Computed values

When Sr2Ca2NF5 [Immm] is calculated with r2SCAN+rVV10, the crystallographic density Dx is 3.73 g/cm^3, the energy above the convex hull of competing phases is 71 meV per atom and the E_coh is 5.18 eV atom⁻¹.
We ran r2SCAN+rVV10 on Y2S3 [R-3m] and found that its shear modulus of elasticity is 18 GPa and its E is 45 GPa.
When Rb2TeCl4 [I4/mmm] is calculated with an optimally tuned hybrid (PBE-based), the tuned fraction of short-range exact exchange is 46.3 % and the ⟨r²⟩ − ⟨r⟩² of the Wannier function used for tuning is 4.19 Å².
When orthorhombic Gd2TiO5 is calculated with hybrid DFT (HSE06), the calculated electronic band gap is 5.15 eV.
We ran r2SCAN+rVV10 on TaNb2W2 [I4/mmm] and found that its E_form is -0.06 eV atom⁻¹.
We ran r2SCAN+U on Nb3VO8 [Cmmm] and found that its magnetic moment is 0.00 Bohr magnetons per atom.
When TlPd3O4(110) [Fm-3m] is calculated with DFT (r2SCAN), the ionization potential (IP) is 5.24 eV.
We ran r2SCAN+rVV10 on AgBi [Pmma] and found that its magnetic moment is 0.00 Bohr magnetons per atom.
When Ta3C2 [R-3m] (no spin) is calculated with DFT (r2SCAN), the V/N is 12.7 Å³ per atom.
When tetragonal TiBe12(111) is calculated with DFT (r2SCAN), the electron work function is 4.76 eV.
We ran DFT (r2SCAN) on layered LiMoO2 [R-3m] and found that its V/N is 8.9 Å³ per atom.
When Ti3Fe5P4 [Pm] is calculated with DFT (r2SCAN), the crystallographic density Dx is 6.22 g/cm^3, the energy above the convex hull of competing phases is 27 meV per atom, the E_coh is 5.05 eV atom⁻¹ and the Fermi-level density of states is 0.42 per eV per atom.